Computed values

tetragonal Ta5Rh4Pt(101) surface in P4/mmm, 8.4 Å thick / hybrid DFT (HSE06) (remark: doubtful) / workfunction 4.05 eV
monoclinic Y2C3N6 in C2/m / GLLB-SC (remark: doubtful) / direction-averaged hole mass mh (harmonic mean) 1.966 m₀
monoclinic HfZrS2Se2 in C2/m, 2D form, 2L / r2SCAN+rVV10 / ionisation energy 6.22 eV
rhombohedral SrLaBiZrO6 in R3 / hybrid DFT (HSE06) / heat of formation -2.86 eV atom⁻¹
tetragonal Zr2Cu2GeSiP2 in P-4m2, neutral Zr self-interstitial, 32-atom supercell / DFT (PBEsol) / average DOS within approximately ±0.4 eV of the Fermi level 0.288 states/eV per atom
orthorhombic Al2BAs3(010) surface in Imm2, 11.4 Å thick / LAK (remark: doubtful: it includes the strain energy of another functional's geometry) / surface energy 1.11 J/m²
orthorhombic SrThBr6 in Pmma, 2D form, 1 layer thick / r2SCAN+D3(BJ) / heat of formation -2.30 eV atom⁻¹
tetragonal Pt2AuCuPd4 in I4/mmm / EAM (force field) / mean atomic volume 14.6 Å^3/atom
Zn6S3Se2Te in P3m1, neutral Te-on-Zn antisite (site 4 of 6), 36-atom cell, from the pure elements / r2SCAN+D3(BJ) / E_form 3.94 eV
orthorhombic LiMgInO3(010) surface in Imm2, 10.7 Å thick / MGGAC / electron affinity (EA) 2.56 eV
demicheleite-(Cl) (bismuth sulfochloride), Pb at the Bi position, 1 out of 8 / r2SCAN+D3(BJ) / length of lattice vector a 7.963 Å / unit-cell parameter b 4.010 Å / length of lattice vector c 9.572 Å / average bond length at the dopant site (5 nearest neighbors) 2.853 Å / per-atom volume change ΔV/V0 -0.957 %
tetragonal PtAuSn4 in P4/mmm / AM05 (remark: doubtful: it includes the strain energy of another functional's geometry) / heat of formation -0.21 eV atom⁻¹
C54 titanium disilicide, Er at the Ti position, 1 out of 12 / DFT (PBEsol) / average DOS within approximately ±0.4 eV of the Fermi level 0.533 states/eV per atom / spin polarization near the Fermi level -24.21 % / net spin magnetisation per cell 2.73 μB / largest local spin magnetic moment μ_spin 2.691 μB
Si4CGe3 in P3m1, (11-20) surface, 9.2 Å film / hybrid DFT (HSE06) (remark: doubtful: it includes the strain energy of another functional's geometry) / surface energy 0.51 J/m²
orthorhombic MgCdZn2Te4 in Amm2, Al at the Zn position, 1 out of 8 / DFT (r2SCAN) / length of lattice vector a 4.508 Å / unit-cell parameter b 8.896 Å / length of lattice vector c 12.69 Å / average bond length at the dopant site (4 nearest neighbors) 2.696 Å / per-atom volume change ΔV/V0 1.097 %
YbZnPb, (10-10) film, about 8 Å thick, with Cd for the outermost Zn / DFT (PBEsol) / workfunction 4.30 eV